PBEsol gives a 2D sheet of LaYTe$_6$ (+3% biaxial strain in its plane) an E$_{vac}$ − E$_F$ of 5.23 eV.
PBE gives a 2D sheet of ZrSnSe$_4$ an E$_{vac}$ − E$_F$ of 5.77 eV.